DFT results

| Crystal | System | Method | Remark | Result |
|---|---|---|---|---|
| missing O atom with Cl added, near the boundary of amorphous Al2O3 on amorphous InGaZnO4 | distance from interface 1 into the amorphous Al2O3: 0.6 Å | HSE | one site in one model; a lower structure may be missing; not checked against measurements | passivation reaction energy (negative if exothermic) exchanging atoms with Cl2 molecules (Fermi level at mid-gap of amorphous InGaZnO4) 0.73 eV; passivation reaction energy (negative if exothermic) from HCl, releasing 1/2 H2 (Fermi level at mid-gap of amorphous InGaZnO4) 1.71 eV |
| missing O atom with Cl added, near the boundary of amorphous HfO2 on amorphous In2O3 | distance from interface 1 into the amorphous In2O3: 2.4 Å | r²SCAN | one site in one model; a lower structure may be missing; not checked against measurements | passivation reaction energy (negative if exothermic) exchanging atoms with Cl2 molecules (Fermi level at mid-gap of amorphous In2O3) 0.65 eV; passivation reaction energy (negative if exothermic) from HCl, releasing 1/2 H2 (Fermi level at mid-gap of amorphous In2O3) 1.62 eV |